CoPS (P2₁/c) was studied in DFT-PBEsol (remark: doubtful: the gap is so narrow that the bands may be inverted), where its directionally averaged hole effective mass (harmonic mean) equals 0.342 mₑ.

Within DFT-PBEsol, Cs₂K₃NaI₆ (Cm) is found to have a directionally averaged hole effective mass (harmonic mean) of 1.109 mₑ and a formation energy referenced to the P-3m1 phases of CsK₂I₃ and CsNa₂I₃ of 4.690 meV atom⁻¹.